Simulation summary

## H-passivated Si0.5Ge0.5(001)-(2×1) strained to the Si lattice constant (−2.0%), reaction H* + H* → H2(g) (recombinative desorption) at the two atoms of one dimer (Si-H and Ge-H), in-plane supercell area 2.36 nm²
HSE06-D3(BJ)//r²SCAN+rVV10 results
remark: r2SCAN+rVV10 missed its lab check on barriers; a higher saddle may lie on the way; one random arrangement of the alloy; other bonds change too; the surface rearranged as it relaxed
activation barrier: 2.23 eV
reverse barrier (from the adsorbed products): 0.56 eV

## Cl-terminated Si(100)-(2×1), one Cl per dimer atom, etch step (*Ge)SiCl3 + *Ge-Cl → *Ge-*Ge + SiCl4(g) (SiCl4 leaving, with a neighbour's Cl; once the site has reacted with 2 Cl2; Ge in place of three of the site's Si neighbours), 1.18 nm² slab cell
rev-vdW-DF2//r²SCAN+rVV10 results
remark: r2SCAN+rVV10 missed its lab check on barriers; includes the strain of a crowded layer
activation barrier: 0.31 eV

## amorphous Al2O3 with 7.2 OH per nm², reaction C4H11O3Si* + H* → Si(nBu)(OH)3 at a full inhibitor layer of butyltrihydroxysilane (bound by Si(nBu)(OH)3 + OH* → SiC4H11O3* + H2O; 3.6 per nm²), 1.11 nm² cell
rev-vdW-DF2//r²SCAN+rVV10 results
remark: r2SCAN+rVV10 missed its lab check on layers' densities and losses; one patch of a glass that a learned potential made; the slab has a lower form
activation barrier: 0.94 eV
reaction energy (to the adsorbed products): 0.82 eV
reaction energy (to the separated products): 2.66 eV
desorption energy of the gaseous product: 1.84 eV

## amorphous SiO2 with 4.1 OH per nm², reaction O-H* + GaMe3 → O-GaMe2* + CH4 (first ligand exchange), 1.45 nm² cell
HSE06-D3(BJ)//r²SCAN+rVV10 with a ωB97M-V cluster correction results
remark: r2SCAN+rVV10 missed its lab check on barriers; one patch of a glass that a learned potential made
activation barrier (from the adsorbed state): 0.47 eV
transition-state energy (relative to the separated reactants): -0.30 eV
reverse barrier (from the adsorbed products): 1.48 eV
overall barrier (largest rise from any state to a later one, desorption included): 0.47 eV

## hydroxylated monoclinic ZrO2(-111), with 2.3 terminal OH, 2.3 bridging OH and 2.3 H2O per nm², reaction O-H* + GaMe3 → O-GaMe2* + CH4 (first ligand exchange), in-plane supercell area 1.33 nm²
ωB97M-V//r²SCAN+rVV10 results
remark: r2SCAN+rVV10 missed its lab check on barriers; other bonds change too
activation barrier (from the adsorbed state): 0.88 eV
overall barrier (largest rise from any state to a later one, desorption included): 0.88 eV

## clean GaN(000-1) surface with gallium adatoms in a (2×2) arrangement, reaction GeH4(g) → GeH3* + H* (dissociative adsorption; GeH3 goes to the Ga adatom and H to the N rest atom) at an adatom and the nearest rest atom (bare Ga and bare N), in-plane supercell area 1.05 nm²
r²SCAN+rVV10 results
remark: this method missed its lab check on barriers; no saddle was found; the barrier from the intact adsorbed state is unknown
activation barrier (from the start of the path): 0.00 eV

## bare amorphous HfO2 surface, etch step Br2(g) → Br (on 1 Hf) + Br (on 2 Hf and 1 O) (Br2 breaking its Br-Br bond), 1.19 nm² slab cell
ωB97M-V//r²SCAN+rVV10 results
remark: not checked against measurements; a lower path may exist; one patch of a glass that a learned potential made
activation barrier (from the start of the path): -0.13 eV
transition-state energy (relative to the separated reactants): -0.87 eV
reverse barrier: 0.32 eV
overall barrier (largest rise from any state to a later one): 0.00 eV

## Ge(111):H, reaction SiH2(g) + H* → SiH3* (insertion in a surface bond) at a surface Ge atom, in-plane supercell area 1.25 nm²
r²SCAN+rVV10 results
remark: not checked against measurements; no saddle was found
activation barrier (from the start of the path): 0.00 eV

## 4H-SiC(0001) slab whose top-layer Si atoms are each capped with a single H, etch step (*C)3SiH + I(g) → (*C)3Si• + HI(g) (I• taking H), A_cell = 0.98 nm²
HSE06-D3(BJ)//r²SCAN+rVV10 with a ωB97M-V cluster correction results
remark: r2SCAN+rVV10 missed its lab check on barriers; no saddle was found; on the hexagonally stacked one of this polytype's two terraces; semilocal DFT tends to lower or remove radicals' barriers
activation barrier (from the adsorbed state): 1.13 eV

## clean Cu(111) surface, reaction OctPO3H2 → C8H18O3P* + H* (by O-H scission; OctPO3H2 = octylphosphonic acid), in-plane cell area 1.48 nm²
RPBE//r²SCAN+rVV10 results
remark: r2SCAN+rVV10 missed its lab check on barriers; crowded by its periodic images
activation barrier (from the adsorbed state): 1.01 eV
transition-state energy (relative to the separated reactants): 1.55 eV

## W(110) with 3.5 Cl/nm² on the terrace, etch step *WCl + *Cl → WCl2(g) (the W is an adatom, and takes Cl from the terrace), 1.13 nm² slab cell
rev-vdW-DF2//r²SCAN+rVV10 results
remark: not checked against measurements
activation barrier: 0.61 eV
reverse barrier (from the adsorbed products): 0.69 eV

## Nb(110) with 3.3 Cl/nm² on the terrace, etch step *NbO + *Cl → NbOCl(g) (the Nb is an adatom, and takes Cl from the terrace), 1.23 nm² slab cell
r²SCAN+rVV10 results
remark: not checked against measurements
activation barrier: 0.57 eV
reverse barrier (from the adsorbed products): 0.29 eV

## OH/NH-terminated β-Si3N4(0001) (6.0 OH/nm², 6.0 NH/nm²), etch step (*N)2(*NH)SiF + HF(g) + HF(g) → (*N)2SiF2···*NH2 + HF(g) (HF adding across the Si-N back bond (to *NH), with a second HF as the proton's relay), A_cell = 1.50 nm²
HSE06-D3(BJ)//r²SCAN+rVV10 with a ωB97M-V cluster correction results
remark: r2SCAN+rVV10 missed its lab check on barriers; a higher saddle may lie on the way; the surface is metastable, as it has a lower form
activation barrier (from the adsorbed state): 0.80 eV
transition-state energy (relative to the separated reactants): -0.20 eV
reverse barrier (from an intermediate): 0.23 eV
overall barrier (largest rise from any state to a later one, desorption included): 1.31 eV

## amorphous MoO3 with 4.1 OH per nm² (a model of molybdenum's native oxide), reaction C3H9OSi* + H* → C3H10OSi at a full inhibitor layer of (dimethylamino)trimethylsilane (bound by SiMe3(NMe2) + H* → SiC3H9* + C2H7N; 2.7 per nm²), 1.46 nm² cell
optB88-vdW//r²SCAN+rVV10 results
remark: r2SCAN+rVV10 missed its lab check on layers' densities and losses; an approximate top, which may be no true saddle; one patch of a glass that a learned potential made
activation barrier: 1.01 eV

## non-crystalline TiO2 with 4.1 surface OH groups per square nanometer, reaction O-H* + Ru(PhEt)(Et-chd) → O-Ru(Et-chd)(PhEt·H)* (Ru(PhEt)(Et-chd) = (1-ethyl-1,4-cyclohexadiene)(ethylbenzene)ruthenium), in-plane cell area 1.46 nm²
r²SCAN+rVV10 results
remark: this method missed its lab check on barriers; a higher saddle may lie on the way; a lower path may exist; crowded by its periodic images; one patch of a glass that a learned potential made; the saddle covers only part of the step
activation barrier (from the adsorbed state): 1.28 eV

## clean wurtzite ZnO(10-10) surface, etch step CH2F2(g) → CH2F (on 1 O and 1 Zn) + F (on 1 Zn) (CH2F2 breaking its C-F bond), A_cell = 1.34 nm²
HSE06-D3(BJ)//r²SCAN+rVV10 results
remark: not checked against measurements
activation barrier (from the adsorbed state): 1.66 eV
transition-state energy (relative to the separated reactants): 1.10 eV
reverse barrier: 2.58 eV